antifluorite diberyllium boride (space group Fm$\bar{3}$m, cubic) | PET-OMAD-S (machine-learned potential) | VRH shear modulus G 134.7 GPa | Young's modulus E in the Hill approximation 304.7 GPa | C$_{11}$ 274.4 GPa | C$_{12}$ 69.12 GPa | C$_{44}$ 161.6 GPa | VRH Poisson's ratio 0.131 [expt.: shear modulus = 123 GPa (ceramic, ultrasonic velocity)]